r2SCAN, of the electrons alone, at long wavelengths predicts that CuBe3GaO5 (P3m1) has a Δn of 0.242 and a n of 2.065.